We ran r²SCAN+rVV10 on SiMe4 adsorbed on bare Pt(111) (non-dissociative adsorption, θ = 0.94 nm⁻²) and found that its minimum H-Pt distance between adsorbate H and surface Pt is 2.27 Å and its largest Δd(C-H) on adsorption is 0.018 Å.